{"compound": "NbLi2PO6", "space_group": "R-3", "method": "optPBE-vdW", "E_form [eV per atom]": -2.43}
{"compound": "Al2NP", "space_group": "R3m", "method": "DFT-LDA", "E_form [eV per atom]": -0.91}
{"compound": "ordered PtS0.5SeTe0.5", "space_group": "P3m1", "method": "rVV10", "E_form [eV per atom]": -0.34}
{"compound": "ordered In0.6Ga0.4P0.6As0.4", "space_group": "Imm2", "method": "DFT (PBEsol)", "E_form [eV per atom]": -0.24}
{"compound": "ordered Cd0.4Zn0.6Se", "space_group": "R3m", "method": "DFT-LDA", "remark": "doubtful: it includes the strain energy of another functional's geometry", "E_form [eV per atom]": -0.58}
{"compound": "HfAu5", "space_group": "P-62m", "method": "HSE06 hybrid DFT", "E_form [eV per atom]": -0.30}
{"compound": "Cd3BeTeS3", "space_group": "R3m", "method": "DFT (PBEsol)", "E_form [eV per atom]": -0.59}
{"compound": "CaAg4Au", "space_group": "R3m", "method": "HSE06 hybrid DFT", "E_form [eV per atom]": -0.23}